- ordered Sn0.25Si0.75 (Fmm2), at the lattice parameters of GeSi3: PBE average nearest-neighbor distance 2.343 Å, Sn-site bond length averaged over the 4 nearest neighbours 2.508 Å
- GeBiInTe4, freestanding sheet: PBEsol average nearest-neighbor distance 2.929 Å, geometric thickness (center to center of the outermost atoms) 10.74 Å, a 4.229 Å, In-site bond length averaged over the 6 nearest neighbours 2.985 Å
- indium(III) fluoride (InF3) (Pnma), at the lattice parameters of BiF3: PBEsol average nearest-neighbor distance 2.126 Å, In-site bond length averaged over the 9 nearest neighbours 2.518 Å
- In2GaP3 (P3m1), (0001) in-plane biaxial strain of +2%, no out-of-plane cell relaxation: PBE average nearest-neighbor distance 2.508 Å, minimum first-shell distance around Ga 2.397 Å, maximum first-shell Ga–neighbour separation r_max 2.522 Å
- AuPd4In3 (P-6m2), on the lattice of AuAg4In3: PBEsol average nearest-neighbor distance 2.811 Å, Pd-site bond length averaged over the 12 nearest neighbours 2.914 Å
- PbCdSe2 (P-6m2), at the lattice parameters of PbZnSe2: r2SCAN+rVV10 average nearest-neighbor distance 2.649 Å, Cd-site bond length averaged over the 3 nearest neighbours 2.526 Å
- La2ScTiO6 (P4/mmm), at the lattice parameters of La2ScAlO6: PBEsol average nearest-neighbor distance 2.097 Å, Ti-site bond length averaged over the 6 nearest neighbours 1.936 Å
- Al3P2As (Imm2), -2.25% uniaxial strain along [001], other dimensions held: PBEsol average nearest-neighbor distance 2.364 Å, minimum first-shell distance around P 2.352 Å, maximum first-shell P–neighbour separation r_max 2.361 Å